{"compound": "N-covered Cu(100) at a coverage of 15.8 N atoms/nm², starting from the clean surface", "system": "1.01 nm² surface cell", "method": "rev-vdW-DF2//r2SCAN+rVV10", "remark": "a rebuilt layer, which a real surface needn't reach; r2SCAN+rVV10 missed its lab check on level shifts", "surface work function [eV]": 5.00, "shift in work function (ΔΦ) caused by the surface modification [eV]": 0.25}
{"compound": "amorphous InGaZnO_x (In/Ga/Zn molar ratio 2/2/1)", "system": "O atom (of a hydroxyl; neighbours In at 2.09 Å (which has 5 O), In at 2.28 Å (6 O); H at 0.977 Å; 0.98 Å from the defect) at interstitial H (charge +1; as a hydroxyl; nearest metals In at 2.4 Å, In at 2.6 Å, Ga at 2.7 Å, In at 3.1 Å and In at 3.3 Å)", "method": "r²SCAN", "remark": "such values missed their lab check; a learned potential made the glass; includes a lasting rearrangement of the glass; the sign means little, as η is near 1", "¹⁷O QCC (C_Q) [MHz]": 5.63, "EFG asymmetry parameter η": 0.84}
{"compound": "polar orthorhombic (Pca21) Hf0.5Zr0.5O2", "system": "(001) film at +1% biaxial strain, one quasi-random Hf16Zr16O64 cell", "method": "r2SCAN+rVV10", "mean Bader charge on Hf atoms [e]": 2.73, "mean Bader charge on Zr atoms [e]": 2.69, "mean Bader charge on O atoms [e]": -1.36}
{"compound": "an N vacancy in a stack of amorphous Al2O3 between TaN(001) electrodes", "system": "in the electrode's outer plane at interface 1, at a site bonded to 1 Al + 5 Ta, 8.0×10¹³ per cm²", "method": "r²SCAN", "remark": "one site in one model", "minimum Ta-Ta distance across the vacant site [Å]": 2.78}
{"compound": "clean rutile TiO₂(110) surface", "system": "surface O atom (bonded to 3 Ti; 2.5 Å below the surface's top heavy atom; one of 6 alike)", "method": "HSE06 ΔSCF on r2SCAN+rVV10 geometries", "O 1s binding energy (referenced to the vacuum level, calibrated to one measured line) [eV]": 535.48, "O 1s chemical shift referenced to the substrate's own O 1s line [eV]": -0.66}
{"compound": "gas-phase reaction [NbBr5]2 → 2 NbBr5", "method": "a collision-limit estimate on r2SCAN-D4//PBE0-D3(BJ)", "remark": "not checked against measurements; at the collision or kT/h limit", "upper bound on log10(k∞/s⁻¹) at 200 °C": 13.0}
{"compound": "surface-fluorinated monoclinic HfO₂(1̄11) (F coverage: 18.3 atoms/nm²)", "system": "reaction Hf(acac)3* + F* + Hacac(g) → Hf(acac)4* + HF(g) at a top Hf atom (originally bonded to already come out onto the surface, 6.3 Å from its site, and has 6 F), reconstructed surface, 1.31 nm² cell", "method": "ωB97M-V//r2SCAN+rVV10", "remark": "not checked against measurements; a state may be metastable; crowded by its periodic images; the surface has many rebuilt forms, and lower ones may exist; the surface is metastable, as it has a lower form", "ΔE_rxn for the ligand-uptake step [eV]": 0.48}
{"compound": "gaseous Se(vinyl)Cl⁺", "system": "doublet, cation of: chloro(vinyl)selenium", "method": "ωB97X-D3(BJ)", "distance from the selenium centre to a ligand carbon atom [Å]": 1.838, "distance between the selenium and chlorine atoms [Å]": 2.078, "bond angle ∠(C–Se–Cl) [°]": 101}
{"compound": "O vacancy near the amorphous Al₂O₃/amorphous InGaZnO₄ interface", "system": "1.6 Å into the amorphous InGaZnO4 from interface 2, total charge +2, reaction: H in the O vacancy + H on a nearby anion → the vacancy + H2", "method": "HSE06 + transition-state theory with a kT/h prefactor", "remark": "one path at one site in one model; the reactants have a lower arrangement; not checked against measurements", "log₁₀ of the forward reaction rate (s⁻¹) including zero-point energy at 125 °C": -1.5, "log₁₀ of the forward reaction rate (s⁻¹) including zero-point energy at 400 °C": 4.6}
{"compound": "BHFCl⁻(g) → BFCl(g) + H⁻(g)", "method": "ωB97M-V//ωB97X-D3(BJ)", "remark": "not checked against measurements; the ion is at best metastable", "dissociation energy at 0 K [eV]": 3.48}
{"compound": "adsorbed CHCHCHCHCH on the Si termination of C49-TiSi₂(021) (indexed with a < c < b)", "method": "rev-vdW-DF2", "sum of net atomic Bader charges over the adsorbate [e]": -1.94, "change in work function due to adsorption of one adsorbate per 1.36 nm² [eV]": -0.41, "largest harmonic frequency of the adsorbed species [cm⁻¹]": 3063}
{"compound": "clean Si(001)-2×1", "system": "gain peak (mostly the Si-H stretch of SiH3 bonded to C) in the infrared difference spectrum (after less before, reacting groups only, field normal to the surface, 20 cm-1 line width) of the step SiH4(g) → SiH3* + H* (at the two atoms of one dimer (bare Si and bare C)), 2.4 nm² cell", "method": "r2SCAN+rVV10", "remark": "the structure has an imaginary mode, so may not be a minimum; the product may have lower forms", "vibrational frequency in the harmonic approximation [cm⁻¹]": 2229}
{"compound": "GeOsSc", "space_group": "#189", "system": "cell and coordinates from the r²SCAN meta-GGA", "method": "r2SCAN with spin–orbit coupling", "areal ballistic conductance for transport normal to the (0001) plane [×10¹⁵ S/m²]": 0.394, "areal ballistic conductance for transport normal to the (101̄0) plane [×10¹⁵ S/m²]": 0.0613, "areal ballistic conductance for transport normal to the (112̄0) plane [×10¹⁵ S/m²]": 0.0614, "areal ballistic conductance for transport normal to the (101̄1) plane [×10¹⁵ S/m²]": 0.343}
{"compound": "Cr + Y system (two neutral atoms in free space)", "system": "energetically lowest electronic state obtained", "method": "scalar-relativistic r2SCAN", "energy of the highest occupied orbital at an internuclear distance of 0.6 Å [eV]": -2.86, "energy of the highest occupied orbital at an internuclear distance of 0.7 Å [eV]": -2.69, "energy of the highest occupied orbital at an internuclear distance of 0.8 Å [eV]": -2.91, "energy of the highest occupied orbital at an internuclear distance of 0.9 Å [eV]": -4.74, "energy of the highest occupied orbital at an internuclear distance of 1 Å [eV]": -4.73, "energy of the highest occupied orbital at an internuclear distance of 1.1 Å [eV]": -4.42}
{"compound": "reaction SiH4* + Cl* → SiH3* + HCl* on Sc/Si-terminated ScSi(010) (axes c < a < b)", "method": "harmonic transition-state theory on RPBE//rev-vdW-DF2", "remark": "the program warned about an electronic state; freeing the products takes more than this barrier; probably too high; no saddle, and the path may rise further; a reactant or product has no intact minimum", "log10 k_fwd (s⁻¹ per site, unit coverages) at 200 °C": -12.8, "log10 k_fwd (s⁻¹ per site, unit coverages) at 300 °C": -8.1, "log10 k_fwd (s⁻¹ per site, unit coverages) at 400 °C": -4.7}
{"compound": "180° ferroelectric domain wall on (100) in tetragonal PbTiO₃", "system": "at -1% biaxial strain perpendicular to the polar axis", "method": "LDA on r2SCAN+rVV10 geometries", "remark": "not checked against measurements; may not be converged with the cell's length", "Peierls energy barrier for one-step translation of the whole domain wall [mJ/m²]": 280.9}
{"compound": "amorphous InGaZnO_x (In/Ga/Zn molar ratio 1/1/4)", "system": "O atom (bonded to 1 In, 1 Ga and 2 Zn; 3.20 Å from the defect) at interstitial H (charge -1; as H on metal; nearest metals Zn at 1.6 Å, Zn at 1.7 Å, Zn at 2.9 Å, Ga at 3.2 Å and In at 3.5 Å)", "method": "r²SCAN", "remark": "such values missed their lab check; a learned potential made the glass; usually not the lowest form at this charge; includes a lasting rearrangement of the glass", "¹⁷O QCC (C_Q) [MHz]": -2.16, "EFG asymmetry parameter η": 0.48}
{"compound": "gas-phase electron-impact dissociative ionization RuBr₃ + e⁻ → Br⁺ + RuBr₂ + 2e⁻", "method": "ωB97M-V//ωB97X-D3(BJ)", "remark": "not checked against measurements", "thermodynamic energy threshold E_thr at 0 K [eV]": 13.48}
{"compound": "amorphous InGaZnO_x (In/Ga/Zn molar ratio 4/2/3)", "system": "In atom (bonded to 5 O and 1 H; to 5 O without the defect; 2.03 Å from the defect) at interstitial H (charge -1; as H on metal; nearest metals In at 1.8 Å, In at 2.0 Å, Ga at 2.1 Å, In at 2.6 Å and In at 3.5 Å)", "method": "HSE06 on r2SCAN geometries", "remark": "such values missed their lab check, which had only other elements; a learned potential made the glass; usually not the lowest form at this charge", "¹¹⁵In C_Q [MHz]": 148}
{"compound": "5-layer stack of WSe2 in AbA BcB CaC BcB AbA stacking", "system": "site order: bottom to top, uppercase = anion", "method": "LDA", "remark": "not checked against measurements", "electrostatic potential offset of layer 2 relative to layer 1 (averaged over each layer's atoms, layers labelled from the bottom) [mV]": -52.3, "electrostatic potential offset of layer 3 relative to layer 2 (averaged over each layer's atoms, layers labelled from the bottom) [mV]": -63.1, "electrostatic potential offset of layer 4 relative to layer 3 (averaged over each layer's atoms, layers labelled from the bottom) [mV]": 63.1, "electrostatic potential offset of layer 5 relative to layer 4 (averaged over each layer's atoms, layers labelled from the bottom) [mV]": 52.3}
{"compound": "the aqueous cleavage of the Si-O bond of Si(OSiH3)2(NH2)-OSiH3 (a cluster model of silicon oxynitride) by HF2⁻", "system": "3 further explicit waters, etchant at 1 mol/L, an alternative to the lowest path found, associative path", "method": "ωB97M-V/C-PCM//B3LYP-D4", "remark": "this method missed its lab check", "maximum Gibbs energy rise from the reactants or any minimum to a later transition state at 25 °C [kJ mol⁻¹]": 79.9}
{"compound": "the gas-phase dissociation Nb(NtBu)(NEt2) → Nb(NtBu) + NEt2", "method": "B2GP-PLYP-D3(BJ)//ωB97X-D3(BJ)", "remark": "not checked against measurements; a ground state's spin is unsure", "D_0 [eV]": 3.46}
{"compound": "the Σ79 (10 7 3)[-111] symmetric tilt grain boundary in bcc Mo", "method": "RPBE", "remark": "not checked against measurements", "ideal work of separation [J m⁻²]": 3.72}
{"compound": "o-hafnium dioxide", "space_group": "#29", "system": "Ti_Hf defect, M_tot = 2 μ_B at q = +2, M_tot = 1 μ_B at q = +1", "method": "r²SCAN", "remark": "the same atoms are lower as another defect; one charge would lose its carrier to a band; from an extrapolated curve; such values missed their lab check", "Franck–Condon energy EFC in final charge state +2, from the ground-state geometry of initial charge state +1 [eV]": 0.78, "Huang–Rhys factor S for relaxation in charge state +2 from the geometry of charge state +1": 27}